{"compound": "HfAgInSn", "space_group": "No. 47", "method": "r2SCAN meta-GGA", "density [g/cm³]": 10.42, "mean distance to the nearest neighbour [Å]": 3.016, "lattice constant a [Å]": 4.155, "lattice constant b [Å]": 4.373, "lattice constant c [Å]": 4.560, "mean distance from the Hf site to its 12 nearest neighbours [Å]": 3.087}
{"compound": "Sn₂TiTe₆", "space_group": "No. 12", "method": "vdW-DF2", "density of states within about 0.2 eV of the Fermi level [states/eV per atom]": 0.796}
{"compound": "Zr₂SiGe", "space_group": "No. 31", "method": "PET-MAD-S 1.6 (machine-learned potential)", "bulk modulus [GPa]": 122}
{"compound": "AgAuCuPSe₄", "space_group": "No. 82", "method": "MS-PBEl", "remark": "doubtful: the cell and its end members may not have kept one structure", "energy of mixing from Ag2CuPSe4 and Au2CuPSe4 in the I-4 structure [meV/atom]": -2.393}
{"compound": "antifluorite sodium selenide", "method": "DFT (PBEsol)", "bulk modulus [GPa]": 26}
{"compound": "δ-Al₃Ni₂", "system": "+2.25% shear, axes [0001] and [112̄0]", "method": "MEAM (force field)", "energy relative to the unstrained cell [meV/atom]": 0.906, "shear stress [GPa]": 0.911}
{"compound": "CdSbO₂F", "space_group": "No. 11", "system": "(100) biaxial strain, ε = -0.5%", "method": "rVV10", "remark": "without LO-TO splitting", "highest zone-center phonon [cm⁻¹]": 619}
{"compound": "Mo₂SiGe₃", "space_group": "No. 8", "method": "BEEF-vdW", "formation energy [eV per atom]": -0.17}
{"compound": "RbMgBi", "space_group": "No. 129", "system": "(110) biaxial strain, ε = -2.25%", "method": "DFT-LDA", "theoretical smallest direct gap [eV]": 0.594}
{"compound": "Cd₂Mg₃ZnS₂Se₄", "space_group": "No. 1", "method": "PET-MAD-S 1.6+D3(BJ) (machine-learned potential)", "bulk modulus [GPa]": 56}
{"compound": "K₄IBrCl₂F₄", "space_group": "No. 38", "method": "r2SCAN meta-GGA", "hole mass (harmonic mean over directions) [m_e]": 1.646, "highest zone-centre vibration of the computed cell [cm⁻¹]": 358.3, "energy of mixing from K2BrClF2 and K2IClF2 in the I4mm structure [meV/atom]": -2.055}
{"compound": "Fe4Ga3", "space_group": "I4/mmm", "method": "BLYP", "remark": "doubtful: it includes the strain energy of another functional's geometry", "formation energy [eV per atom]": 0.04}